Computed values

formula; symmetry; functional; result
AlTi2V; Cmcm; r2SCAN; "calculated density 4.49 g cm⁻³; signed distance to the hull of all other phases (positive above) 3 meV/atom; E_coh per atom 4.69 eV/atom; DOS at EF 0.56 per eV per atom"
FeHf2Nb; P4/nmm; r2SCAN; "calculated density 11.75 g cm⁻³; signed distance to the hull of all other phases (positive above) 69 meV/atom; E_coh per atom 5.98 eV/atom; DOS at EF 0.87 per eV per atom"
AuBaKTe; P4/nmm; r2SCAN; "calculated density 5.90 g cm⁻³; signed distance to the hull of all other phases (positive above) 126 meV/atom; E_coh per atom 3.32 eV/atom"
Ta2S5; C2/m; r2SCAN; "calculated density 5.47 g cm⁻³; signed distance to the hull of all other phases (positive above) 5 meV/atom; E_coh per atom 5.43 eV/atom"
AsCaPd; Pnma; r2SCAN; "calculated density 6.22 g cm⁻³; signed distance to the hull of all other phases (positive above) 13 meV/atom; E_coh per atom 4.06 eV/atom; DOS at EF 0.47 per eV per atom"
Co5SiP2; P4/nmm; r2SCAN+rVV10; "calculated density 7.36 g cm⁻³; signed distance to the hull of all other phases (positive above) 51 meV/atom; E_coh per atom 5.03 eV/atom; DOS at EF 0.39 per eV per atom"
Ca2Fe3IrSi4; P1; r2SCAN; "calculated density 5.71 g cm⁻³; signed distance to the hull of all other phases (positive above) 34 meV/atom; E_coh per atom 4.91 eV/atom; DOS at EF 0.42 per eV per atom"
AlCo7; Im-3m; r2SCAN; "calculated density 8.13 g cm⁻³; signed distance to the hull of all other phases (positive above) 12 meV/atom; E_coh per atom 4.71 eV/atom; DOS at EF 0.67 per eV per atom"